DFT results

We ran r2SCAN+rVV10 on Mn4/Cu(111) (unreacted with the surface) (remark: this method missed its lab check) and found that its energy of the heaped or upright form less the flat-lying form is 1.05 eV.

We ran r2SCAN+rVV10 on Mo_4 cluster on the clean GaN(10-10) surface (unreacted with the surface) (remark: this method missed its lab check; rests on an intact structure that is metastable against reacting with the surface) and found that its energy of the heaped or upright form less the flat-lying form is 0.73 eV.

We ran RPBE on Ni_6 cluster on the clean NiAl(110) surface (unreacted with the surface) (remark: the same calculation in r2SCAN+rVV10 missed its lab check; the program warned about an electronic state) and found that its energy of the heaped or upright form less the flat-lying form is 0.33 eV.

When Ir_6 on O-terminated TiN(111), O filling every site of the next N layer (unreacted with the surface) is calculated with PBEsol (remark: the same calculation in r2SCAN+rVV10 missed its lab check; an idealized termination), the energy of the heaped or upright form less the flat-lying form is -1.73 eV.

We ran r2SCAN+rVV10 on a 5-atom Pt cluster on bare wurtzite ZnO(10-10) (unreacted with the surface) (remark: this method missed its lab check; the flat form isn't level) and found that its energy of the heaped or upright form less the flat-lying form is -0.07 eV.

We ran PBEsol on Mo_4 adsorbed on pristine β-Si3N4(0001) (unreacted with the surface) (remark: the same calculation in r2SCAN+rVV10 missed its lab check; an atom lies within the surface; the surface is metastable, as it has a lower form; the flat form isn't level) and found that its energy of the heaped or upright form less the flat-lying form is -1.19 eV.

We ran r2SCAN+rVV10 on Ag_5 cluster adsorbed on a freestanding MoS2 monolayer with a top-side S vacancy concentration of 1/16 (unreacted with the surface) (remark: this method missed its lab check; the flat form isn't level) and found that its energy of the heaped or upright form less the flat-lying form is -0.48 eV.

We ran HSE06+D3(BJ)//r2SCAN+rVV10 on W_4/CH3–Si(111) (one CH3 on each top-layer Si atom) (unreacted with the surface) (remark: the same calculation in r2SCAN+rVV10 missed its lab check; rests on an intact structure that is metastable against reacting with the surface) and found that its energy of the heaped or upright form less the flat-lying form is -0.19 eV.

We ran r2SCAN+rVV10 on Pt5/W(110) (unreacted with the surface) (remark: this method missed its lab check) and found that its energy of the heaped or upright form less the flat-lying form is 2.43 eV.

We ran rev-vdW-DF2 on W_3/α-cristobalite SiO2(101), Cl coverage 4.9 per nm² (unreacted with the surface) (remark: the same calculation in r2SCAN+rVV10 missed its lab check; rests on an intact structure that is metastable against reacting with the surface) and found that its energy of the heaped or upright form less the flat-lying form is -0.24 eV.

When Mo_4 cluster on the clean ZrN(100) surface (unreacted with the surface) is calculated with r2SCAN+rVV10 (remark: this method missed its lab check), the energy of the heaped or upright form less the flat-lying form is 2.28 eV.

When Cu4/Al(111) (unreacted with the surface) is calculated with RPBE (remark: the same calculation in r2SCAN+rVV10 missed its lab check), the energy of the heaped or upright form less the flat-lying form is 0.65 eV.